Computed values

Ga3SiCP2N [Pm] / r²SCAN / atomic volume: 15 Å³/atom
tetragonal In2GeSTe2 [I4mm] / r²SCAN / atomic volume: 27 Å³/atom
monoclinic K2CdGeSeS3 [Cm] / PBEsol / atomic volume: 25 Å³/atom
tetragonal Au4Cu4Ge [I4/mmm] / r²SCAN / atomic volume: 15 Å³/atom